Computed values

r2SCAN run on CuAl3N2S2 [P-4m2] (remark: doubtful) finished: lowest ω_opt(Γ) (< 0 if imaginary) = 88.28 cm^-1
SG4 run on ω-Ti, -2.4% strain applied along the [11̄00] axis finished: lowest ω_opt(Γ) (< 0 if imaginary) = 134.2 cm^-1
PBEsol run on NbPt [Amm2] finished: lowest ω_opt(Γ) (< 0 if imaginary) = 77.73 cm^-1
vdW-DF2 run on InSe [C2/m], -4.5% strain applied along the [001] axis finished: lowest ω_opt(Γ) (< 0 if imaginary) = 51.15 cm^-1
HSE06 run on NiAl₃ [C2/m], +1% strain applied along the [100] axis (remark: doubtful: it relaxed to a cell whose proportions differ from the given one's by over 8%) finished: lowest ω_opt(Γ) (< 0 if imaginary) = 113.3 cm^-1
r2SCAN run on Au₄AgSn₃ [Pmm2], +1% strain applied along the [001] axis finished: lowest ω_opt(Γ) (< 0 if imaginary) = 27.50 cm^-1
LDA run on L10 TiAl finished: lowest ω_opt(Γ) (< 0 if imaginary) = 308.6 cm^-1
r2SCAN run on InGa3PSb3 [P3m1], +2% uniaxial strain along [0001], other dimensions held finished: lowest ω_opt(Γ) (< 0 if imaginary) = 33.83 cm^-1
PBEsol run on BaLaCoSe4 [I4mm] finished: lowest ω_opt(Γ) (< 0 if imaginary) = 46.91 cm^-1
HSE06 run on Zn₅Cu₄ [I4/mmm] finished: lowest ω_opt(Γ) (< 0 if imaginary) = 82.34 cm^-1
r2SCAN run on K₂BiOF₅ [I4mm] finished: lowest ω_opt(Γ) (< 0 if imaginary) = -33.88 cm^-1, mean electronic dielectric constant ε∞ = 2.170, long-wavelength index of refraction (isotropic average) = 1.473
r2SCAN run on LuAu₂GaS₄ [I4̄] finished: lowest ω_opt(Γ) (< 0 if imaginary) = -42.47 cm^-1
r2SCAN run on Co₇Ga [Fm3̄m] finished: lowest ω_opt(Γ) (< 0 if imaginary) = 128.7 cm^-1
PBEsol run on rock-salt BaTe [Fm-3m], -0.75% biaxial strain in the (001) plane finished: lowest ω_opt(Γ) (< 0 if imaginary) = 93.29 cm^-1, mean κ_lat (T = 300 K) = 8.615 W/(m·K), in-plane (⊥ c) lattice thermal conductivity at room temperature = 9.050 W/(m·K), c-axis component of the lattice thermal conductivity tensor at room temperature = 7.745 W/(m·K), direction-averaged lattice contribution to the thermal conductivity at room temperature with every element isotopically pure = 8.851 W/(m·K)
LDA run on hexagonal close-packed Al, under uniaxial strain of +1.6% in the [0001] direction, other dimensions fixed finished: lowest ω_opt(Γ) (< 0 if imaginary) = 135.6 cm^-1
r2SCAN run on MAX-phase Zr₂InN, +1.5% strain applied along the [0001] axis finished: lowest ω_opt(Γ) (< 0 if imaginary) = 63.37 cm^-1
HSE06 run on LaRu2 [Fd-3m], on the lattice of LaCo2 finished: lowest ω_opt(Γ) (< 0 if imaginary) = -45.44 cm^-1
LDA run on ordered ScAl₀.₅In₀.₅ [Fm3̄m] finished: lowest ω_opt(Γ) (< 0 if imaginary) = 177.5 cm^-1
PET-OMAD-S (machine-learned potential) run on ordered AgTe₀.₅S₀.₅ [Cmc2₁] finished: lowest ω_opt(Γ) (< 0 if imaginary) = 30.84 cm^-1
PET-MAD-S 1.6 (machine-learned potential) run on LiBaAs [P6̄m2] finished: lowest ω_opt(Γ) (< 0 if imaginary) = 85.62 cm^-1, mean κ_lat (T = 300 K) = 3.506 W/(m·K), in-plane (⊥ c) lattice thermal conductivity at room temperature = 3.338 W/(m·K), c-axis component of the lattice thermal conductivity tensor at room temperature = 3.841 W/(m·K), direction-averaged lattice contribution to the thermal conductivity at room temperature with every element isotopically pure = 3.577 W/(m·K)
PBEsol+D3(BJ) run on CsRbZnTe [F4̄3m] finished: lowest ω_opt(Γ) (< 0 if imaginary) = 47.96 cm^-1, mean electronic dielectric constant ε∞ = 7.302, long-wavelength index of refraction (isotropic average) = 2.702, birefringence Δn (ne − no) = 0.000
PBEsol run on HfTaW2C4 [Cmmm] finished: lowest ω_opt(Γ) (< 0 if imaginary) = -55.82 cm^-1
rVV10 run on CoRh₃O₈ [R3̄m] finished: lowest ω_opt(Γ) (< 0 if imaginary) = -117.5 cm^-1
r2SCAN run on GaPbIO₆ [P312] finished: lowest ω_opt(Γ) (< 0 if imaginary) = 78.98 cm^-1, mean electronic dielectric constant ε∞ = 4.128, long-wavelength index of refraction (isotropic average) = 2.032